Simulation summary

Calculations on cyclo[CCHCHCH(O)CHCH]_ad + O_ad → cyclo[CCCHCH(O)CHCH]_ad + OH_ad on the (10-15) surface of Ru with harmonic transition-state theory on r2SCAN+rVV10//rev-vdW-DF2 (remark: the same calculation in rev-vdW-DF2 missed its lab check on barriers) yield a log10 of the site-normalized forward rate constant in s⁻¹ at unit coverages, 200 °C of -2.8, a log10 of the site-normalized forward rate constant in s⁻¹ at unit coverages, 300 °C of 0.1, a log10 of the site-normalized forward rate constant in s⁻¹ at unit coverages, 400 °C of 2.1 and a log10 of the reverse rate constant in s⁻¹ at 300 °C, per site at unit coverages of 2.0.